Q: What does SCAN give for vacancy-ordered double perovskite Cs2TeCl6?
A: The formation energy per atom is -1.56 eV/atom.

Task: estimate the PBEsol+D3 result for SrBaO4 in #65.
Answer: formation energy per atom -2.16 eV/atom

Q: What does HSE06 hybrid DFT give for TiRuIr6 in P4/mmm?
A: The formation energy per atom is -0.41 eV/atom.

Task: estimate the MACE-MPA-0+D3(BJ) (machine-learned potential) result for GeSn2S5Se in #156.
Answer: formation energy per atom -0.44 eV/atom